Simulation summary

## Fe2NiPt3 (space group P4/mmm)
r²SCAN results
states at the Fermi level: 0.93 per eV per atom

## AuRh5Se8 (space group #216)
r²SCAN results
states at the Fermi level: 0.44 per eV per atom

## Cr (space group #223)
r²SCAN results
states at the Fermi level: 0.46 per eV per atom

## La3FeSb (space group #221)
r2SCAN+rVV10 results
states at the Fermi level: 0.70 per eV per atom

## Y4AlGe4 (space group #12)
r²SCAN results
states at the Fermi level: 0.40 per eV per atom

## Pt4Ge2Bi3 (space group #12)
r²SCAN results
states at the Fermi level: 0.34 per eV per atom

## BaZn3As3 (space group #223)
r²SCAN results
states at the Fermi level: 0.14 per eV per atom

## KMnTe2 (space group I-4m2)
r2SCAN+rVV10 results
states at the Fermi level: 0.37 per eV per atom

## Ag12Zn3Al (space group #123)
r²SCAN results
states at the Fermi level: 0.28 per eV per atom

## Mg2ZrTa3N6 (space group #12)
r²SCAN results
states at the Fermi level: 0.26 per eV per atom

## LaNi2Zn3 (space group #191)
r²SCAN results
states at the Fermi level: 0.67 per eV per atom

## ScPd14Te (space group P4/mmm)
r²SCAN results
states at the Fermi level: 0.89 per eV per atom